Simulation summary

When the reaction Pt(CH3)2(cod)(g) + SiH4(g) → PtSi(s) + 2 CH2CHCCH(g) + 4 H2(g) + 2 CH3(g) (cod: 1,5-cyclooctadiene) is calculated with CCSD(T) with measured sublimation enthalpies and rev-vdW-DF2's formation energy of the solid, the ΔH_r at 298 K is 6.10 eV.